{"compound": "tetragonal aluminium thiophosphate", "space_group": "I-4", "method": "PET-OMat-S (machine-learned potential)", "bulk modulus [GPa]": 21}
{"compound": "CuGa3As2Se2", "space_group": "P-4m2", "system": "at 3 GPa", "method": "HSE06 hybrid DFT", "volume [Å³/atom]": 21.7}